Computed values

formula & system & theory & remark & isotropic component of the ¹⁷⁷Hf hyperfine tensor [MHz] & ¹⁷⁷Hf anisotropic hyperfine parameter b (A∥ = a + 2b) [MHz] \\
\hline
m-HfO$_{2}$ & La substitutional on Hf neighboring a Sc substitutional on Hf, charge -1, spin 1/2, about C1 symmetry, nucleus: Hf with 7 O at 2.01 to 2.32 Å, 2.07 Å from the atom with the most spin & DD-PBE0 on HSE06 geometries & this charge is never the stable one; the isotropic part lacks core polarization & -22.9 & -0.80 \\